{"compound": "InSb3Se3TeS2", "system": "ultrathin sheet", "method": "LAK", "remark": "doubtful: it includes the strain energy of another functional's geometry", "energy of mixing from InSb3Se3Te3 and InSb3Se3S3 as such sheets [meV/atom]": 33.29}